Computed values

trigonal Zn₂CdS₃ (space group P3m1, trigonal), neutral V_{Cd} defect (site 1 of 2), 36-atom supercell, referenced to the pure elements by DFT (PBE) → ΔEf 3.52 eV
orthorhombic AlInZnO₄ (space group Imma, orthorhombic), neutral V_{Zn} defect, 28-atom supercell, referenced to the pure elements by PET-OMat-S (machine-learned potential) → ΔEf 5.60 eV
TiMoN2 (space group P-6), W substituting for Mo (site 1 of 3), 1 in 9 by SCAN (remark: doubtful) → average DOS within approximately ±0.4 eV of the Fermi level 0.202 states/eV per atom
Ba3Al2Si2 (space group Immm), (010) surface, 7.5 Å film by MACE-MPA-0 (machine-learned potential) → surface energy γ 0.65 J m-2
orthorhombic NiTiSi₂ (space group Pmmn, orthorhombic), (0 0 1) facet, 9.7 Å thick film by r2SCAN meta-GGA → average DOS within approximately ±0.2 eV of the Fermi level 0.569 states/eV per atom
In₃Ag₂, (0001) film, approximately 12 Å thick, with Sb on the outermost In sites by DFT (PBEsol) → calculated band gap 0.00 eV
monoclinic NbTaZr₄HfN₇ (space group Cm, monoclinic) by TPSS (remark: doubtful: it includes the strain energy of another functional's geometry) → enthalpy of mixing ΔH_mix from the C2/m end members HfZr₄Nb₂N₇ and HfZr₄Ta₂N₇ -1.252 meV per atom
tetragonal Sn₂Au (space group I4/mmm, tetragonal), (0 0 1) facet, 6.5 Å thick film by DFT (PBEsol) → average DOS within approximately ±0.2 eV of the Fermi level 0.505 states/eV per atom